DFT results

Cs2FeSe2O6 [R-3m, #166] / DFT (PBEsol) / second-order elastic constant C44: 13.79 GPa / largest atomic spin magnetic moment: 3.507 μB / isotropic Poisson ratio (VRH): 0.313 / polycrystalline longitudinal elastic wave velocity v_l: 3.829 km/s / transverse wave speed c_T in a polycrystalline solid: 1.998 km/s / Debye temperature derived from elastic moduli: 258.1 K
HfZrSnSe6 [P312, #149] / rev-vdW-DF2 / second-order elastic constant C44: 9.31 GPa / isotropic Poisson ratio (VRH): 0.265
CaWS4 [I41/a] / PET-MAD-S 1.6 (machine-learned potential) / second-order elastic constant C44: 15.82 GPa / isotropic Poisson ratio (VRH): 0.329 / polycrystalline longitudinal elastic wave velocity v_l: 4.047 km/s / transverse wave speed c_T in a polycrystalline solid: 2.044 km/s / Debye temperature derived from elastic moduli: 236.3 K
V3ZnN2 [P63/mmc, #194] / PET-MAD-S 1.6 (machine-learned potential) / second-order elastic constant C44: 111.7 GPa / isotropic Poisson ratio (VRH): 0.258 / polycrystalline longitudinal elastic wave velocity v_l: 6.947 km/s / transverse wave speed c_T in a polycrystalline solid: 3.970 km/s / Debye temperature derived from elastic moduli: 598.1 K